Computed values

| Formula | Symmetry | System | Method | Remark | Enthalpy of formation [eV/atom] |
|---|---|---|---|---|---|
| AlInAu2Te4 | I-42m, no. 121 | - | HSE06 hybrid DFT | - | -0.36 |
| SrRuSb2 | P4/nmm | - | r²SCAN+D3(BJ)-ATM | - | -0.64 |
| LaTaN2O | Fmmm | - | DFT (PBEsol) | - | -2.08 |
| Sc2Y3 | R-3m, no. 166 | - | PET-OMat-S (machine-learned potential) | - | 0.07 |
| Ag2AuBa4 | C2/m, no. 12 | - | HSE06 hybrid DFT | doubtful: it includes the strain energy of another functional's geometry | -0.35 |
| BiCa2SbO7 | Imma, no. 74 | - | SOGGA11 | - | -1.56 |
| Ga2AlCu2NiZrSc2 | Amm2, no. 38 | - | DFT (PBEsol) | - | -0.56 |
| TiZrHf2N4 | R-3m, no. 166 | - | DFT (PBEsol) | - | -1.88 |
| NiPdTaTe3 | P2_1/m, no. 11 | isolated sheet, 1-layer | N12 | doubtful: it includes the strain energy of another functional's geometry | -0.47 |
| Mo4Nb3Ti | Pmmm, no. 47 | - | vdW-DF2 | - | -0.11 |
| Bi2MgBaO5 | Immm, no. 71 | - | optPBE-vdW | - | -2.04 |
| AgLaMgCa | P4mm, no. 99 | - | HSE06 hybrid DFT | doubtful: it includes the strain energy of another functional's geometry | -0.19 |